Simulation summary

CuAl [C2/m], interstitial H next to a vacancy of Cu, vacancy on the 4i Cu site whose nearest neighbor is Al at 2.38 Å, cell with β = 125° by DFT (PBEsol) (remark: not checked against measurements) => ΔEf relative to the most stable H site (Cu-rich limit set by E_f = 0 for a native defect) 0.31 eV, ΔEf relative to the most stable H site (Al-rich limit set by E_f = 0 for a native defect) 0.00 eV, ΔEf relative to the most stable H site (midpoint chemical potentials) 0.08 eV